r2SCAN+rVV10 run on clean Ru(0001) surface, S atom (in F3S; bonded to 3 F, and to Ru of the surface) of reacted SF6 (split into F3S (on Ru) and 3 × F (on Ru)), coverage = 0.99/nm2 (remark: other products may be lower) finished: d_min(S–F) = 1.58 Å, longest S–F bond length = 1.59 Å, d(S–Ru_surf) = 2.01 Å, z − z(top heavy atom of the adsorbate-free surface) = 2.2 Å